Crystal  Symmetry  Theory  Result
Cs4H2IBr  #10  r2SCAN+rVV10  electrons per atom (filled shells, Br 4p) 5.8; band centre from the valence band top (filled shells, Br 4p) -1.98 eV
Y3NiIn2Ga3  P-62m  DFT-r2SCAN  electrons per atom (filled shells, Y 4d) 2.1; band centre from the Fermi level (filled shells, Y 4d) -2.19 eV; electrons per atom (filled shells, Ni 3d) 8.8; band centre from the Fermi level (filled shells, Ni 3d) -2.12 eV; electrons per atom (filled shells, In 5s) 1.0; band centre from the Fermi level (filled shells, In 5s) -6.08 eV
C16H20N6O8Zn  P-1  r2SCAN+rVV10  electrons per atom (filled shells, Zn 3d) 10; band centre from the valence band top (filled shells, Zn 3d) -4.63 eV; electrons per atom (filled shells, C 2p) 2.5; band centre from the valence band top (filled shells, C 2p) -5.48 eV; electrons per atom (filled shells, O 2p) 4.9; band centre from the valence band top (filled shells, O 2p) -4.14 eV
Cu4Zn3Ga2  R-3m  DFT-r2SCAN  electrons per atom (filled shells, Ga 4p) 2.6; band centre from the Fermi level (filled shells, Ga 4p) -3.77 eV
InMnF6  #2  r2SCAN+U  electrons per atom (filled shells, Mn 3d) 4.7; band centre from the valence band top (filled shells, Mn 3d) -3.81 eV; electrons per atom (filled shells, In 5s) 0.4; band centre from the valence band top (filled shells, In 5s) -6.48 eV; electrons per atom (filled shells, In 5p) 0.5; band centre from the valence band top (filled shells, In 5p) -4.78 eV
AlAsS4  #112  r2SCAN+rVV10  electrons per atom (filled shells, Al 3p) 1.6; electrons per atom (filled shells, As 4s) 1.4; band centre from the valence band top (filled shells, As 4s) -12.43 eV; electrons per atom (filled shells, As 4p) 2.7; electrons per atom (filled shells, S 3p) 4.5; band centre from the valence band top (filled shells, S 3p) -2.20 eV
Fe  #194  DFT-r2SCAN  electrons per atom (filled shells, Fe 3d) 6.7; band centre from the Fermi level (filled shells, Fe 3d) -2.86 eV
NbMg2B6  #191  DFT-r2SCAN  electrons per atom (filled shells, Nb 4d) 4.1; band centre from the Fermi level (filled shells, Nb 4d) -3.61 eV; electrons per atom (filled shells, B 2p) 2.8; band centre from the Fermi level (filled shells, B 2p) -4.45 eV
Zn9Au2La3  #71  DFT-r2SCAN  electrons per atom (filled shells, La 5d) 3.0; band centre from the Fermi level (filled shells, La 5d) -2.24 eV; electrons per atom (filled shells, La 4f) 0.2; band centre from the Fermi level (filled shells, La 4f) -1.60 eV; electrons per atom (filled shells, Au 5d) 9.7; band centre from the Fermi level (filled shells, Au 5d) -4.88 eV
ameghinite (NaB3O7H4)  -  DFT-r2SCAN  electrons per atom (filled shells, H 1s) 0.4; band centre from the valence band top (filled shells, H 1s) -6.20 eV; electrons per atom (filled shells, B 2p) 1.1; band centre from the valence band top (filled shells, B 2p) -5.01 eV; electrons per atom (filled shells, O 2p) 4.9; band centre from the valence band top (filled shells, O 2p) -3.17 eV
V2Zn2BaO8  #148  DFT-r2SCAN  electrons per atom (filled shells, Ba 5p) 5.9; band centre from the valence band top (filled shells, Ba 5p) -10.61 eV; electrons per atom (filled shells, Zn 3d) 9.9; band centre from the valence band top (filled shells, Zn 3d) -4.28 eV; electrons per atom (filled shells, V 3d) 3.0; band centre from the valence band top (filled shells, V 3d) -3.22 eV
Cs4MnSb2Br12  R-3m  r2SCAN+U+rVV10  electrons per atom (filled shells, Cs 5p) 6.0; band centre from the valence band top (filled shells, Cs 5p) -7.59 eV; electrons per atom (filled shells, Mn 3d) 5.2; band centre from the valence band top (filled shells, Mn 3d) -3.66 eV; electrons per atom (filled shells, Sb 5s) 1.9; band centre from the valence band top (filled shells, Sb 5s) -7.87 eV
ThIn2Hg2I6  #12  r2SCAN+rVV10  electrons per atom (filled shells, Hg 5d) 10; band centre from the valence band top (filled shells, Hg 5d) -4.61 eV; electrons per atom (filled shells, In 5s) 2.0; band centre from the valence band top (filled shells, In 5s) -2.82 eV; electrons per atom (filled shells, In 5p) 1.0; electrons per atom (filled shells, Th 6d) 2.3
VGa4LiO8  #12  r2SCAN+U  electrons per atom (filled shells, Ga 4s) 0.5; band centre from the valence band top (filled shells, Ga 4s) -7.32 eV; electrons per atom (filled shells, Ga 4p) 0.7; band centre from the valence band top (filled shells, Ga 4p) -5.24 eV; electrons per atom (filled shells, V 3d) 3.1; band centre from the valence band top (filled shells, V 3d) -2.02 eV
MnBaCsO4  #62  r2SCAN+U  electrons per atom (filled shells, O 2p) 5.0; band centre from the valence band top (filled shells, O 2p) -2.84 eV
AuPdRh2Ba6  #146  DFT-r2SCAN  electrons per atom (filled shells, Ba 5p) 6.0; band centre from the Fermi level (filled shells, Ba 5p) -13.90 eV; electrons per atom (filled shells, Rh 4d) 9.1; band centre from the Fermi level (filled shells, Rh 4d) -1.57 eV; electrons per atom (filled shells, Pd 4d) 9.7; band centre from the Fermi level (filled shells, Pd 4d) -2.71 eV
RhRuYGe2  #119  DFT-r2SCAN  electrons per atom (filled shells, Y 4d) 1.9; band centre from the Fermi level (filled shells, Y 4d) -2.74 eV; electrons per atom (filled shells, Ru 4d) 7.5; band centre from the Fermi level (filled shells, Ru 4d) -2.44 eV; electrons per atom (filled shells, Rh 4d) 8.4; band centre from the Fermi level (filled shells, Rh 4d) -3.03 eV
FrMgPO4·6H2O  #216  DFT-r2SCAN  electrons per atom (filled shells, H 1s) 0.4; band centre from the valence band top (filled shells, H 1s) -6.90 eV; electrons per atom (filled shells, P 3p) 1.1; band centre from the valence band top (filled shells, P 3p) -4.26 eV; electrons per atom (filled shells, O 2p) 5.1; band centre from the valence band top (filled shells, O 2p) -3.01 eV
InO2H  #198  DFT-r2SCAN  electrons per atom (filled shells, H 1s) 0.3; band centre from the valence band top (filled shells, H 1s) -5.42 eV
CaBi2O(PO4)2  Pnma  DFT-r2SCAN  electrons per atom (filled shells, O 2p) 5.1; band centre from the valence band top (filled shells, O 2p) -3.17 eV
KFeC2O6  #148  r2SCAN+U  electrons per atom (filled shells, O 2p) 4.8; band centre from the valence band top (filled shells, O 2p) -3.31 eV
W2BiO2Cl8  #2  r2SCAN+U+rVV10  electrons per atom (filled shells, Bi 6s) 2.0; band centre from the valence band top (filled shells, Bi 6s) -10.36 eV; electrons per atom (filled shells, Bi 6p) 1.5; band centre from the valence band top (filled shells, Bi 6p) -4.36 eV; electrons per atom (filled shells, W 5d) 3.6; band centre from the valence band top (filled shells, W 5d) -4.56 eV
AlCo2FeC  #123  DFT-r2SCAN  electrons per atom (filled shells, Fe 3d) 6.7; band centre from the Fermi level (filled shells, Fe 3d) -2.65 eV; electrons per atom (filled shells, Co 3d) 7.8; band centre from the Fermi level (filled shells, Co 3d) -2.20 eV; electrons per atom (filled shells, Al 3p) 2.4; band centre from the Fermi level (filled shells, Al 3p) -4.04 eV
CrMnRhZn  F-43m  DFT-r2SCAN  electrons per atom (filled shells, Cr 3d) 5.0; band centre from the Fermi level (filled shells, Cr 3d) -2.30 eV; electrons per atom (filled shells, Mn 3d) 5.6; band centre from the Fermi level (filled shells, Mn 3d) -2.92 eV; electrons per atom (filled shells, Rh 4d) 8.6; band centre from the Fermi level (filled shells, Rh 4d) -2.61 eV